Task: estimate the r²SCAN+rVV10 result for a neutral Se vacancy in Cd2Zn2S3Se [Amm2] (32-atom cell, from the pure elements).
Answer: defect formation enthalpy ΔHf 2.76 eV

Task: estimate the r²SCAN+D3(BJ)-ATM result for neutral interstitial In (In_i) in InGa2AlS6 [C2/c] (40-atom cell, from the pure elements).
Answer: defect formation enthalpy ΔHf 2.50 eV

Task: estimate the hybrid DFT (HSE06) result for a neutral Ag antisite on the Sn site (AgSn) in Ag2SnBiTe4 [P2/m] (32-atom cell, from the pure elements) (remark: doubtful: it includes the strain energy of another functional's geometry).
Answer: defect formation enthalpy ΔHf 0.90 eV

Q: What does SCAN+rVV10 give for a neutral Sb vacancy (VSb) (next to 4 Ga) in InGa5As3Sb3 [Pm] (24-atom cell, from the pure elements) (remark: doubtful: it includes the strain energy of another functional's geometry)?
A: The defect formation enthalpy ΔHf is 2.68 eV.

Q: What does DFT (r2SCAN) give for a neutral Ag vacancy (VAg) (next to 10 Ag and 2 Sn) in Ag7Sn [Fm-3m] (32-atom cell, Ag-rich)?
A: The defect formation enthalpy ΔHf is 0.67 eV.

Q: What does optB86b-vdW give for the neutral H interstitial (H_i) in Ti2Ge [P4/nmm] (24-atom cell, Ti-rich) (remark: doubtful: it includes the strain energy of another functional's geometry)?
A: The defect formation enthalpy ΔHf is -0.66 eV.

Task: estimate the PET-OMat-S (machine-learned potential) result for a neutral Ta vacancy (VTa) in TaCoAl5 [P4/mmm] (28-atom cell, from the pure elements).
Answer: defect formation enthalpy ΔHf 0.21 eV

Q: What does r²SCAN+D3(BJ) give for a neutral Se vacancy (VSe) (site 5 of 5) in NbW3S3Se5 [Cm] (24-atom cell, from the pure elements)?
A: The defect formation enthalpy ΔHf is 2.75 eV.

Task: estimate the DFT (PBEsol) result for a neutral Y vacancy in YTa2N4 [Cmcm] (42-atom cell, from the pure elements).
Answer: defect formation enthalpy ΔHf 4.66 eV

Q: What does DFT (PBEsol) give for a neutral Mn antisite on the Ir site (MnIr) (13-fold site) in Ti5MnIr6 [Immm] (24-atom cell, from the pure elements)?
A: The defect formation enthalpy ΔHf is 1.19 eV.

Task: estimate the hybrid DFT (HSE06) result for a neutral Au antisite on the Hf site (AuHf) in HfZrAu2Ge4 [P4mm] (32-atom cell, from the pure elements) (remark: doubtful: it includes the strain energy of another functional's geometry).
Answer: defect formation enthalpy ΔHf 3.24 eV

Q: What does BEEF-vdW give for a neutral In vacancy (site 3 of 6) in In6Ga2N5As3 [P3m1] (48-atom cell, from the pure elements) (remark: doubtful: it includes the strain energy of another functional's geometry)?
A: The defect formation enthalpy ΔHf is 4.32 eV.

Task: estimate the DFT (r2SCAN) result for neutral interstitial Se (Se_i) in Y8BiTe4Se3 [R-3m] (32-atom cell, from the pure elements).
Answer: defect formation enthalpy ΔHf 0.71 eV

Task: estimate the DFT (r2SCAN) result for a neutral Te vacancy (VTe) (site 3 of 4) in W2TiMoTe8 [P1] (24-atom cell, from the pure elements) (remark: doubtful: it includes the strain energy of another functional's geometry).
Answer: defect formation enthalpy ΔHf 3.04 eV

Q: What does DFT (r2SCAN) give for a neutral Sr antisite on the Bi site (SrBi) in SrBi2O6 [P-31m] (27-atom cell, from the pure elements)?
A: The defect formation enthalpy ΔHf is 2.29 eV.

Q: What does hybrid DFT (HSE06) give for a neutral Co vacancy (VCo) (site 2 of 7) in PdCo7Si2Ge2 [Pm] (24-atom cell, from the pure elements) (remark: doubtful: it includes the strain energy of another functional's geometry)?
A: The defect formation enthalpy ΔHf is 0.57 eV.